Computed values

harmonic transition-state theory on r2SCAN+rVV10//rev-vdW-DF2 gives F transfer from adsorbed SiFI to the Si/Ti-terminated C54-TiSi2(131) surface (unit cell with a < b < c) to give SiI* and F* (remark: the same calculation in rev-vdW-DF2 missed its lab check on barriers; the surface itself rearranges) a log10 of the backward rate constant in s⁻¹ (300 °C, per site at unit coverages) of 11.6. harmonic transition-state theory on optB88-vdW//rev-vdW-DF2 predicts that SiH3SiH2SiH2(a) → SiH2SiH2(a) + SiH3(a) on the (110) face of CsCl-prototype RuSi terminated by both Ru and Si (remark: the same calculation in rev-vdW-DF2 missed its lab check on barriers; a bond is so stretched that an adsorbate may be little more than its pieces; the saddle has no imaginary mode on a rigid slab; an earlier saddle may be higher; further bonds break past the saddle) has a log10 of the backward rate constant in s⁻¹ (300 °C, per site at unit coverages) of 2.0. harmonic transition-state theory on r2SCAN+rVV10//rev-vdW-DF2 predicts that the decomposition of surface-bound O3 to surface-bound O2 and O on Rh(111) with 6.0 coadsorbed Cl atoms per nm² (cell cross-section 1.01 nm^2) (remark: the same calculation in rev-vdW-DF2 missed its lab check on clean surfaces' barriers; the saddle has no imaginary mode on a rigid slab; the saddle is mainly another motion than the bond's breaking; the slab's lower magnetic state isn't used) has a log10 of the backward rate constant in s⁻¹ (300 °C, per site at unit coverages) of -6.7 and a log10 of the reaction probability per collision from the gas (300 °C, if the layer doesn't block it) of 0.0. harmonic transition-state theory on r2SCAN+rVV10//rev-vdW-DF2 predicts that the elementary step Pt(CH3)2* → Pt(CH3)* + CH3* on Si-terminated PtSi(011) (b < a < c setting) (remark: the same calculation in rev-vdW-DF2 missed its lab check on barriers; the barrier may be too low, as DFT didn't follow the whole path; an earlier saddle may be higher) has a log10 of the backward rate constant in s⁻¹ (300 °C, per site at unit coverages) of 4.3. harmonic transition-state theory on rev-vdW-DF2 predicts that the reaction Ta(CH2)* → Ta* + CH2* on Si-terminated TaSi2(10-12) (remark: this method missed its lab check on barriers; the surface itself rearranges; the barrier may be too low, as DFT didn't follow the whole path) has a log10 of the backward rate constant in s⁻¹ (300 °C, per site at unit coverages) of 6.8. harmonic transition-state theory on optB88-vdW//rev-vdW-DF2 predicts that the reaction step from MoOCl3* and AlH3* to AlH3Cl* and MoOCl2* on the Mo(110) facet (remark: the same calculation in rev-vdW-DF2 missed its lab check on barriers; a bond is so stretched that an adsorbate may be little more than its pieces; only an estimate, as no saddle converged; further bonds break past the saddle) has a log10 of the backward rate constant in s⁻¹ (300 °C, per site at unit coverages) of 5.2. harmonic transition-state theory on optB88-vdW//rev-vdW-DF2 predicts that the reaction AlCpI2* → AlCpI* + I* on Al-terminated θ-CuAl2(001) (remark: the same calculation in rev-vdW-DF2 missed its lab check on barriers) has a log10 of the backward rate constant in s⁻¹ (300 °C, per site at unit coverages) of 12.5 and a log10 of the reaction probability per collision from the gas (300 °C) of 0.0. harmonic transition-state theory on RPBE//rev-vdW-DF2 predicts that the reaction RuH(PF3)3* → RuH(PF3)2* + PF3* on Ru(0001) (remark: a bond is so stretched that an adsorbate may be little more than its pieces; a ligand is bound by another atom than usual; an earlier saddle may be higher) has a log10 of the backward rate constant in s⁻¹ (300 °C, per site at unit coverages) of 5.1. harmonic transition-state theory on r2SCAN+rVV10//rev-vdW-DF2 gives the carbon-depositing step CCC* → C2* + C* on mixed aluminum/cobalt-terminated CoAl(110) (remark: the same calculation in rev-vdW-DF2 missed its lab check on barriers; the program warned about an electronic state; the slab's lower magnetic state isn't used) a log10 of the backward rate constant in s⁻¹ (300 °C, per site at unit coverages) of 3.8. harmonic transition-state theory on rev-vdW-DF2 predicts that MoBr4* + SiCl3* -> MoBr3* + SiBrCl3* on Si-terminated Mo3Si (110) (remark: this method missed its lab check on barriers; an adsorbed state has a lower form, perhaps behind a barrier; a lower minimum than the products' lies just after the saddle) has a log10 of the backward rate constant in s⁻¹ (300 °C, per site at unit coverages) of 10.9. harmonic transition-state theory on r2SCAN+rVV10//rev-vdW-DF2 gives the reaction 2 NH2* → NH3* + NH* on Mo/N-terminated β-Mo2N(001) (remark: the same calculation in rev-vdW-DF2 missed its lab check on barriers; the program warned about an electronic state; the barrier may be too low, as DFT didn't follow the whole path) a log10 of the backward rate constant in s⁻¹ (300 °C, per site at unit coverages) of 7.4. harmonic transition-state theory on rev-vdW-DF2 gives the surface reaction AlHI_ads → AlH_ads + I_ads on IrAl(110), Al/Ir termination (remark: this method missed its lab check on barriers; the barrier may be far too high, as the path may not begin at the reactant's lowest pose; DFT didn't follow the whole path; the saddle is mainly another motion than the bond's breaking) a log10 of the backward rate constant in s⁻¹ (300 °C, per site at unit coverages) of 7.2. harmonic transition-state theory on optB88-vdW//rev-vdW-DF2 gives the elementary step CH3CHCH* + * → CH3CCH* + H* on RuAl(100) with Al termination (remark: the same calculation in rev-vdW-DF2 missed its lab check on barriers; the program warned about an electronic state) a log10 of the backward rate constant in s⁻¹ (300 °C, per site at unit coverages) of 5.0. harmonic transition-state theory on rev-vdW-DF2 gives the elementary step H* + Ta(CH3CH(CH2)CH3)(CH3)3Cl* → CH3CH(CH3)CH3* + Ta(CH3)3Cl* on Al3Ta(110) (Al termination) (remark: this method missed its lab check on barriers) a log10 of the backward rate constant in s⁻¹ (300 °C, per site at unit coverages) of -9.3. harmonic transition-state theory on RPBE//rev-vdW-DF2 predicts that the step in which adsorbed NH3 and adsorbed F react to give adsorbed NH2 and adsorbed HF on W(110) has a log10 of the backward rate constant in s⁻¹ (300 °C, per site at unit coverages) of 8.3. harmonic transition-state theory on RPBE//rev-vdW-DF2 gives the surface reaction AlH(CH3)2Cl_ads → AlH(CH3)Cl_ads + CH3_ads at the Al/Rh-terminated (110) surface of RhAl (remark: only an estimate, as no saddle converged) a log10 of the backward rate constant in s⁻¹ (300 °C, per site at unit coverages) of 10.7. harmonic transition-state theory on RPBE//rev-vdW-DF2 gives the surface dissociation step C2H4(ad) → 2 CH2(ad) on NiAl(110), Al/Ni termination a log10 of the backward rate constant in s⁻¹ (300 °C, per site at unit coverages) of 11.0 and a log10 of the reaction probability per collision from the gas (300 °C) of -17.2. harmonic transition-state theory on RPBE//rev-vdW-DF2 predicts that the transformation of surface-bound Ta(NH2)Cl4 into surface-bound Ta(HCl)(NH)Cl3 on the nitrogen-terminated (10-11) face of epsilon-TaN (remark: the barrier may be far too high, as the path may not begin at the reactant's lowest pose) has a log10 of the backward rate constant in s⁻¹ (300 °C) of 9.8. harmonic transition-state theory on r2SCAN+rVV10//rev-vdW-DF2 predicts that the surface reaction MoCl4* + SiI3* ⟶ MoCl3* + SiClI3* on the Si-terminated tetragonal MoSi2(112) slab (remark: the same calculation in rev-vdW-DF2 missed its lab check on barriers; an adsorbate has partly split; the surface itself rearranges; further bonds break past the saddle) has a log10 of the backward rate constant in s⁻¹ (300 °C, per site at unit coverages) of -7.2. harmonic transition-state theory on r2SCAN+rVV10//rev-vdW-DF2 predicts that the carbon-depositing step CH3C* → CH3* + C* on mixed nickel/silicon-terminated NiSi(111) (remark: the same calculation in rev-vdW-DF2 missed its lab check on barriers; the surface itself rearranges) has a log10 of the backward rate constant in s⁻¹ (300 °C, per site at unit coverages) of -9.8. harmonic transition-state theory on optB88-vdW//rev-vdW-DF2 gives *Ti(C2H5)Br3 → *TiBr3 + *C2H5 on the Al-terminated (110) facet of Al3Ti (remark: the same calculation in rev-vdW-DF2 missed its lab check on barriers; the program warned about an electronic state) a log10 of the backward rate constant in s⁻¹ (300 °C, per site at unit coverages) of 9.3. harmonic transition-state theory on RPBE//rev-vdW-DF2 predicts that the reaction RhF2* + H* → RhF* + HF* on Si-terminated MnP-type RhSi(011) (axes b < a < c) (remark: a bond is so stretched that an adsorbate may be little more than its pieces; the saddle is only one stage's, and another may be higher; DFT didn't follow the whole path; a reactant or product has no intact minimum) has a log10 of the backward rate constant in s⁻¹ (300 °C, per site at unit coverages) of 7.1. harmonic transition-state theory on rev-vdW-DF2 predicts that the surface reaction B2(ads) → 2 B(ads) on Si-terminated WSi2(112) (tetragonal phase) (remark: this method missed its lab check on barriers; an adsorbed atom has sunk below the surface; the surface itself rearranges; the barrier may be too low, as DFT didn't follow the whole path) has a log10 of the backward rate constant in s⁻¹ (300 °C, per site at unit coverages) of 1.0. harmonic transition-state theory on optB88-vdW//rev-vdW-DF2 predicts that the ALD surface step NH2* + O* → NH* + OH* on the Al-terminated γ-TiAl(110) slab (remark: the same calculation in rev-vdW-DF2 missed its lab check on barriers; the saddle has no imaginary mode on a rigid slab) has a log10 of the backward rate constant in s⁻¹ (300 °C, per site at unit coverages) of 10.5. harmonic transition-state theory on r2SCAN+rVV10//rev-vdW-DF2 predicts that the surface reaction *HCl → *Cl + *H on the Ir(111) surface already carrying 6.8 chlorine atoms per nm² (cell cross-section 1.03 nm^2) (remark: the same calculation in rev-vdW-DF2 missed its lab check on clean surfaces' barriers) has a log10 of the backward rate constant in s⁻¹ (300 °C, per site at unit coverages) of 5.3. harmonic transition-state theory on rev-vdW-DF2 predicts that the surface reaction Ti(NH3)Cl4_ads → Ti(NH3)Cl3_ads + Cl_ads on TiN(100), N/Ti termination (remark: this method missed its lab check on barriers; a lower minimum than the products' lies just after the saddle) has a log10 of the backward rate constant in s⁻¹ (300 °C, per site at unit coverages) of 10.3. harmonic transition-state theory on optB88-vdW//rev-vdW-DF2 gives the reaction SiHI2* → SiHI* + I* on Co/Si-terminated CoSi(100) (remark: the same calculation in rev-vdW-DF2 missed its lab check on barriers; a bond is so stretched that an adsorbate may be little more than its pieces) a log10 of the backward rate constant in s⁻¹ (300 °C, per site at unit coverages) of 11.2.